PBEsol gives Ag<sub>3</sub>AuSn<sub>4</sub>Sb<sub>4</sub> (space group P-43m) a B<sub>0</sub> of 68 GPa.
In experiments on undoped S (orthorhombic, Fddd), the band gap is 2.6 eV. ωB97X predicts that a substitutional cobalt atom (site 2 of 2) in S (sulfur) (space group P3<sub>2</sub>) (1 in 27) has a calculated widest gap in the density of states around E<sub>F</sub> of 6.675 eV, a calculated energy gap between occupied and unoccupied states of 6.675 eV, a total spin magnetic moment of the cell of 3 μB and a maximum site-projected spin moment of 2.449 μB.